Simulation summary

When R-3m LiCoO2(0001) covered by Fd-3m LaRh2(111) is calculated with r2SCAN+rVV10 with HSE06 band edges (remark: this method failed a lab check: a barrier's change between two metals on one substrate), the electron barrier is 1.15 eV and the hole barrier is 3.11 eV.
We ran r2SCAN+rVV10 with HSE06 band edges on Pnma GeSe(100) covered by P6/mmm YB2(11-20) (remark: this method failed a lab check: a barrier's change between two metals on one substrate) and found that its electron barrier is 0.642 eV and its hole barrier is 0.690 eV.
We ran r2SCAN+rVV10 with HSE06 band edges on Pnma YFeO3(110) covered by P6/mmm ZrB2(0001) (remark: this method failed a lab check: a barrier's change between two metals on one substrate) and found that its electron barrier is 1.04 eV and its hole barrier is 2.59 eV.
When P-3m1 MgAl2C2(0001) covered by Fm-3m NiSi2(111) is calculated with r2SCAN+rVV10 with HSE06 band edges (remark: this method failed a lab check: a barrier's change between two metals on one substrate), the electron barrier is 1.90 eV and the hole barrier is 0.625 eV.